Simulation summary

According to HSE06-D3(BJ) on r2SCAN+rVV10 geometries, a bilayer of ZrSSe (Se-Zr-S from the bottom) on SnS2 in AbC BcA stacking (sites lettered from the bottom, anions in capitals, strained to a common lattice) (remark: not checked against measurements) has an electrostatic potential step (vacuum above minus below) of 88.5 mV.
According to rev-vdW-DF2, a bilayer of GaSe-type Ga2SSe (Se-Ga-Ga-S from the bottom) on GaSe in AbbA AccA stacking (sites lettered from the bottom, anions in capitals, strained to a common lattice) (remark: not checked against measurements) has an electrostatic potential step (vacuum above minus below) of -266.1 mV.